Computed values

[DFT-r2SCAN] Ce-Fe-Co compound CeFeCo in Imma: √⟨v_F²⟩ = 2.29 10⁵ m/s, a-axis plasma frequency = 3.01 eV, ħω_p,b = 2.98 eV, ħω_p,c = 2.80 eV